Computed values

DFT-PBEsol predicts that polar orthorhombic (Pca21) ZrO2 with Mg on 3.12% of the cation sites and Ta on 6.25% of the cation sites (stress-free, one quasi-random Zr29Ta2MgO64 cell, single domain, axis 1 the long one and 3 along the polarization as counted from fluorite) (remark: not checked against measurements) has a d33 of -2.5 pm/V, a d31 of -3.0 pm/V, a d32 of -2.9 pm/V, a d15 of -3.4 pm/V, a d24 of 9.7 pm/V and a clamped-film piezoelectric coefficient d33,f along c of -4.36 pm/V.
DFT (LDA) gives wurtzite-type AlN with calcium substituted on 8.33% and titanium on 8.33% of the cation sites (stress-free, one quasi-random Al40Ca4Ti4N48 cell, single domain) (remark: the same calculation in r2SCAN+rVV10 missed its lab check) a d33 of 10.0 pm/V, a d31 of -3.9 pm/V, a d15 of -3.7 pm/V and a clamped-film piezoelectric coefficient d33,f along c of 6.59 pm/V.
hybrid DFT (HSE06) predicts that wz-AlN with Sc on 33.3% of all cation sites, added plane by plane to adjacent (0001) layers (stress-free, Al32Sc16N48 cell, single domain) has a d33 of 9.7 pm/V, a d31 of -4.0 pm/V, a d15 of -5.1 pm/V and a clamped-film piezoelectric coefficient d33,f along c of 6.03 pm/V.
hybrid DFT (HSE06) predicts that wurtzite AlN with C on 2.08% of the anion sites and O on 2.08% of the anion sites (stress-free, Al48CN46O cell, single domain) (remark: the same calculation in r2SCAN+rVV10 missed its lab check) has a d33 of 5.1 pm/V, a d31 of -2.1 pm/V, a d15 of -2.5 pm/V and a clamped-film piezoelectric coefficient d33,f along c of 3.85 pm/V.
DFT (LDA) predicts that wurtzite-type GaN with strontium substituted on 16.7% and germanium on 16.7% of the cation sites (stress-free, one quasi-random Ga32Sr8Ge8N48 cell, single domain) (remark: the same calculation in r2SCAN+rVV10 missed its lab check; linear only in small strains; functionals disagree widely) has a d33 of 2.7 pm/V and a clamped-film piezoelectric coefficient d33,f along c of 1.39 pm/V.
DFT-PBEsol gives polar orthorhombic (Pca21) HfO2 with Y on 12.5% of the cation sites and Nb on 12.5% of the cation sites (stress-free, one quasi-random Hf24Y4Nb4O64 cell, single domain, axis 1 the long one and 3 along the polarization as counted from fluorite) (remark: not checked against measurements) a d33 of -2.4 pm/V, a d31 of -4.0 pm/V, a d32 of -2.0 pm/V, a d15 of -3.5 pm/V, a d24 of 9.6 pm/V and a clamped-film piezoelectric coefficient d33,f along c of -4.26 pm/V.
r²SCAN+rVV10 gives polar orthorhombic (Pca21) HfO2 with La on 3.12% of the cation sites and F on 1.56% of the anion sites (stress-free, one quasi-random Hf31LaO63F cell, single domain, axis 1 the long one and 3 along the polarization as counted from fluorite) (remark: not checked against measurements) a d33 of -2.4 pm/V, a d31 of -2.6 pm/V, a d32 of -1.7 pm/V, a d15 of -2.3 pm/V, a d24 of 6.6 pm/V and a clamped-film piezoelectric coefficient d33,f along c of -3.72 pm/V.
DFT-PBEsol predicts that Al0.83Sc0.17N (wurtzite), In content 8.33% of cation sites (stress-free, one quasi-random Al36Sc8In4N48 cell, single domain) (remark: the same calculation in r2SCAN+rVV10 missed its lab check) has a d33 of 11.4 pm/V, a d31 of -4.5 pm/V, a d15 of -3.6 pm/V and a clamped-film piezoelectric coefficient d33,f along c of 7.24 pm/V.
DFT (LDA) gives polar orthorhombic (Pca21) Hf0.5Zr0.5O2 with Y on 12.5% of the cation sites and W on 6.25% of the cation sites (stress-free, one quasi-random Hf13Zr13Y4W2O64 cell, single domain, axis 1 the long one and 3 along the polarization as counted from fluorite) (remark: not checked against measurements) a d33 of -3.7 pm/V, a d31 of -2.2 pm/V, a d32 of -2.3 pm/V, a d15 of -2.3 pm/V, a d24 of 9.0 pm/V and a clamped-film piezoelectric coefficient d33,f along c of -5.17 pm/V.
DFT (LDA) gives Pca21-phase Hf0.5Zr0.5O2 doped with 12.5% Y and 6.25% Ti (cation-site basis) and containing 3.12% compensating O vacancies (O-site basis) (stress-free, one quasi-random Hf13Zr13Y4Ti2O62 cell, single domain, axis 1 the long one and 3 along the polarization as counted from fluorite) (remark: not checked against measurements; the polar phase is strongly distorted) a d33 of -1.5 pm/V, a d31 of 0.2 pm/V, a d32 of -1.2 pm/V, a d15 of 0.0 pm/V, a d24 of 11.4 pm/V and a clamped-film piezoelectric coefficient d33,f along c of -1.91 pm/V.
DFT (r2SCAN) gives ZrO2 (polar orthorhombic Pca2₁) doped with Tm on 12.5% of the cation sublattice and charge-balanced by vacancies on 3.12% of O sites (stress-free, one quasi-random Zr28Tm4O62 cell, single domain, axis 1 the long one and 3 along the polarization as counted from fluorite) (remark: not checked against measurements; the polar phase is strongly distorted; functionals disagree widely) a d33 of 0.3 pm/V and a clamped-film piezoelectric coefficient d33,f along c of -0.28 pm/V.
r²SCAN+rVV10 predicts that wurtzite AlN with Ca on 16.7% of the cation sites and Zr on 16.7% of the cation sites (stress-free, one quasi-random Al32Ca8Zr8N48 cell, single domain) (remark: this method missed its lab check) has a d33 of 14.6 pm/V, a d31 of -6.1 pm/V, a d15 of -4.2 pm/V and a clamped-film piezoelectric coefficient d33,f along c of 8.17 pm/V.
hybrid DFT (HSE06) gives wurtzite Ga0.75Sc0.25N with Y on 2.08% of the cation sites (stress-free, one quasi-random Ga35Sc12YN48 cell, single domain) (remark: the same calculation in r2SCAN+rVV10 missed its lab check) a d33 of 9.1 pm/V, a d31 of -3.6 pm/V, a d15 of -3.3 pm/V and a clamped-film piezoelectric coefficient d33,f along c of 5.84 pm/V.
hybrid DFT (HSE06) predicts that GaN (wurtzite), Sc content 66.7% of cation sites (stress-free, one quasi-random Sc32Ga16N48 cell, single domain) (remark: the same calculation in r2SCAN+rVV10 missed its lab check) has a d33 of 68.6 pm/V, a d31 of -20.9 pm/V, a d15 of -0.2 pm/V and a clamped-film piezoelectric coefficient d33,f along c of 34.25 pm/V.
DFT-PBEsol predicts that the polar orthorhombic Pca21 phase of HfO2 in which yttrium replaces 12.5% of the cations, filling consecutive cation planes normal to c one at a time, and 3.12% of the oxygen atoms are removed for charge balance (stress-free, Hf28Y4O62 cell, single domain, axis 1 the long one and 3 along the polarization as counted from fluorite) (remark: not checked against measurements; a more distorted form of the stress-free polar phase is lower) has a d33 of -1.8 pm/V, a d31 of -1.7 pm/V, a d32 of -1.4 pm/V, a d15 of -0.6 pm/V, a d24 of 7.6 pm/V and a clamped-film piezoelectric coefficient d33,f along c of -2.81 pm/V.
DFT (r2SCAN) predicts that polar orthorhombic (Pca21) HfO2 with C on 3.12% of the cation sites (stress-free, one quasi-random Hf31CO64 cell, single domain, axis 1 the long one and 3 along the polarization as counted from fluorite) (remark: not checked against measurements) has a d33 of -0.9 pm/V, a d31 of -3.7 pm/V, a d32 of -1.8 pm/V, a d15 of -3.3 pm/V, a d24 of 5.8 pm/V and a clamped-film piezoelectric coefficient d33,f along c of -2.44 pm/V.
r²SCAN+rVV10 gives polar orthorhombic (Pca21) Hf0.75Zr0.25O2 with Ba on 3.12% of the cation sites and compensating vacancies on 1.56% of the O sites (stress-free, one quasi-random Hf23Zr8BaO63 cell, single domain, axis 1 the long one and 3 along the polarization as counted from fluorite) (remark: not checked against measurements) a d33 of -2.4 pm/V, a d31 of -2.3 pm/V, a d32 of -3.0 pm/V, a d15 of -2.8 pm/V, a d24 of 6.2 pm/V and a clamped-film piezoelectric coefficient d33,f along c of -4.04 pm/V.
DFT (LDA) gives ZrO2 (polar orthorhombic Pca2₁) doped with Al on 18.8% of the cation sublattice and charge-balanced by vacancies on 4.69% of O sites (stress-free, one quasi-random Zr26Al6O61 cell, single domain, axis 1 the long one and 3 along the polarization as counted from fluorite) (remark: not checked against measurements; the polar phase is strongly distorted; functionals disagree widely) a d33 of -1.1 pm/V and a clamped-film piezoelectric coefficient d33,f along c of -1.26 pm/V.
DFT (r2SCAN) predicts that the wurtzite polymorph of AlN (stress-free, single domain) has a d33 of 4.9 pm/V, a d31 of -2.0 pm/V, a d15 of -2.4 pm/V and a clamped-film piezoelectric coefficient d33,f along c of 3.81 pm/V.
hybrid DFT (HSE06) predicts that polar orthorhombic (Pca21) ZrO2 with Al on 3.12% of the cation sites and F on 1.56% of the anion sites (stress-free, one quasi-random Zr31AlO63F cell, single domain, axis 1 the long one and 3 along the polarization as counted from fluorite) (remark: not checked against measurements) has a d33 of -1.5 pm/V, a d31 of -5.6 pm/V, a d32 of -2.4 pm/V, a d15 of -5.6 pm/V, a d24 of 7.2 pm/V and a clamped-film piezoelectric coefficient d33,f along c of -3.59 pm/V.
hybrid DFT (HSE06) predicts that HfO2 (polar orthorhombic Pca2₁) doped with Cr on 6.25% of the cation sublattice and charge-balanced by vacancies on 1.56% of O sites (stress-free, one quasi-random Hf30Cr2O63 cell, single domain, axis 1 the long one and 3 along the polarization as counted from fluorite) (remark: not checked against measurements) has a d33 of -2.4 pm/V, a d31 of -3.9 pm/V, a d32 of -1.1 pm/V, a d15 of -4.9 pm/V, a d24 of 4.3 pm/V and a clamped-film piezoelectric coefficient d33,f along c of -3.67 pm/V.
DFT (LDA) gives polar orthorhombic (Pca21) HfO2 with Te on 6.25% of the cation sites (stress-free, one quasi-random Hf30Te2O64 cell, single domain, axis 1 the long one and 3 along the polarization as counted from fluorite) (remark: not checked against measurements) a d33 of -1.8 pm/V, a d31 of -2.1 pm/V, a d32 of -1.6 pm/V, a d15 of -2.1 pm/V, a d24 of 6.7 pm/V and a clamped-film piezoelectric coefficient d33,f along c of -3.06 pm/V.
hybrid DFT (HSE06) predicts that wurtzite-type AlN with magnesium substituted on 25% and tungsten on 8.33% of the cation sites (stress-free, one quasi-random Al32Mg12W4N48 cell, single domain) (remark: the same calculation in r2SCAN+rVV10 missed its lab check) has a d33 of 10.3 pm/V, a d31 of -3.8 pm/V, a d15 of -2.8 pm/V and a clamped-film piezoelectric coefficient d33,f along c of 7.14 pm/V.
r²SCAN+rVV10 predicts that wurtzite-type AlN with magnesium substituted on 33.3% and tantalum on 16.7% of the cation sites (stress-free, one quasi-random Al24Mg16Ta8N48 cell, single domain) (remark: this method missed its lab check; uncertain, as one strain is very soft; functionals disagree widely) has a d33 of 42.5 pm/V.
DFT (LDA) predicts that O-doped wurtzite Al0.75Sc0.25N with O on 12.5% of anion sites and charge-compensating vacancies on 4.17% of cation sites (stress-free, one quasi-random Al34Sc12N42O6 cell, single domain) (remark: the same calculation in r2SCAN+rVV10 missed its lab check) has a d33 of 16.8 pm/V, a d31 of -6.0 pm/V, a d15 of -2.7 pm/V and a clamped-film piezoelectric coefficient d33,f along c of 10.08 pm/V.
DFT (LDA) gives wurtzite AlN with Mg on 12.5% of the cation sites and Hf on 12.5% of the cation sites, with the dopants confined to every second basal plane (stress-free, Al36Mg6Hf6N48 cell, single domain) (remark: the same calculation in r2SCAN+rVV10 missed its lab check) a d33 of 10.8 pm/V, a d31 of -4.3 pm/V, a d15 of -4.1 pm/V and a clamped-film piezoelectric coefficient d33,f along c of 6.95 pm/V.
DFT (r2SCAN) predicts that ZrO2 (polar orthorhombic Pca2₁) doped with Sr on 9.38% of the cation sublattice and charge-balanced by vacancies on 4.69% of O sites (stress-free, one quasi-random Zr29Sr3O61 cell, single domain, axis 1 the long one and 3 along the polarization as counted from fluorite) (remark: not checked against measurements) has a d33 of -3.0 pm/V, a d31 of 1.2 pm/V, a d32 of -3.3 pm/V, a d15 of 3.6 pm/V, a d24 of 11.2 pm/V and a clamped-film piezoelectric coefficient d33,f along c of -3.68 pm/V.
r²SCAN+rVV10 predicts that polar orthorhombic (Pca21) Hf0.5Zr0.5O2 with Ca on 6.25% of the cation sites and Nb on 12.5% of the cation sites (stress-free, one quasi-random Hf13Zr13Nb4Ca2O64 cell, single domain, axis 1 the long one and 3 along the polarization as counted from fluorite) (remark: not checked against measurements) has a d33 of -2.8 pm/V, a d31 of -3.6 pm/V, a d32 of -2.7 pm/V, a d15 of -2.2 pm/V, a d24 of 10.1 pm/V and a clamped-film piezoelectric coefficient d33,f along c of -4.79 pm/V.
DFT (r2SCAN) gives wurtzite-type AlN with zinc substituted on 6.25% and tungsten on 2.08% of the cation sites (stress-free, one quasi-random Al44Zn3WN48 cell, single domain) (remark: the same calculation in r2SCAN+rVV10 missed its lab check) a d33 of 5.5 pm/V, a d31 of -2.2 pm/V, a d15 of -2.5 pm/V and a clamped-film piezoelectric coefficient d33,f along c of 4.21 pm/V.
DFT-PBEsol predicts that Y- and F-doped o-Hf0.5Zr0.5O2 (Pca2₁), Y on 6.25% of cation sites and F on 3.12% of anion sites (stress-free, one quasi-random Hf15Zr15Y2O62F2 cell, single domain, axis 1 the long one and 3 along the polarization as counted from fluorite) (remark: not checked against measurements) has a d33 of -2.2 pm/V, a d31 of -2.3 pm/V, a d32 of -2.4 pm/V, a d15 of -2.8 pm/V, a d24 of 8.4 pm/V and a clamped-film piezoelectric coefficient d33,f along c of -3.72 pm/V.
DFT (r2SCAN) predicts that polar orthorhombic (Pca21) ZrO2 with S on 3.12% of the anion sites (stress-free, Zr32O62S2 cell, single domain, axis 1 the long one and 3 along the polarization as counted from fluorite) (remark: not checked against measurements) has a d33 of -2.5 pm/V, a d31 of -2.8 pm/V, a d32 of -3.6 pm/V, a d15 of -3.3 pm/V, a d24 of 10.0 pm/V and a clamped-film piezoelectric coefficient d33,f along c of -4.62 pm/V.
r²SCAN+rVV10 gives wurtzite-type Al0.67Sc0.33N with magnesium substituted on 8.33% and titanium on 8.33% of the cation sites (stress-free, one quasi-random Al24Sc16Ti4Mg4N48 cell, single domain) (remark: this method missed its lab check; uncertain, as one strain is very soft; functionals disagree widely) a d33 of 61.0 pm/V.